First-principles data

- Ba3Sr3Ir3Al2Ga in Cm, -0.8% [010] uniaxial strain: PBEsol DOS near EF (about ±0.4 eV) 0.833 states/eV per atom, elastic strain energy 0.162 meV atom⁻¹, longitudinal stress in uniaxial tension (+) or compression (−) -0.218 GPa
- Zr3VS3Se5 in P3m1: r²SCAN+D3(BJ) (remark: doubtful: the average over energy may be far from the value at the Fermi level itself, and can even change the other way) DOS near EF (about ±0.4 eV) 0.329 states/eV per atom